Simulation summary

## V3As2O8 (P-1)
PBE+U results
total magnetic moment per atom: 0.0 μ_B/atom

## GeSi3 (P-4m2)
HSE06 hybrid DFT results
calculated direct gap E_g,dir: 1.278 eV

## GeSi2N4 (R3m), biaxial ε_∥ = +1.2%, (11-20) plane
GFN1-xTB (tight binding) results
calculated direct gap E_g,dir: 2.703 eV

## NaLiMg2F6 (Amm2), biaxial ε_∥ = -1%, (100) plane
r2SCAN meta-GGA results
calculated E_gap: 8.3 eV

## NiCu3 (Cmmm), under 6 GPa pressure
SCAN results
calculated E_gap: 0.0 eV
expt.: Cu0.75Ni0.25 (alloy, Fm-3m) at ambient pressure: band gap 0 eV (metallic, no gap)

## MoW3Te8 (Imm2)
r2SCAN meta-GGA results
remark: doubtful
direction-averaged hole mass m_h (harmonic mean): 0.514 mₑ

## GeSc2Te4 (I-4m2)
r2SCAN meta-GGA results
calculated direct gap E_g,dir: 0.513 eV

## tetragonal lead titanium oxide (P4mm), +1.5% uniaxial deformation along [110], cell otherwise fixed
SevenNet-0 (machine-learned potential) results
energy relative to the unstrained structure: 1.913 meV/atom
applied uniaxial stress (σ > 0 for tension): 2.841 GPa

## Al2AsP (P21/m)
HSE06@PBE results
calculated direct gap E_g,dir: 0.962 eV

## CsYHgSe3 (Cmcm)
TASK results
electron effective mass m*: 0.40 mₑ

## WCrS4 (P-6m2)
HSE06 hybrid DFT results
calculated E_gap: 0.4 eV

## GeSiO4 (Fmmm), under 8 GPa pressure
HSE06@PBE results
calculated direct gap E_g,dir: 6.548 eV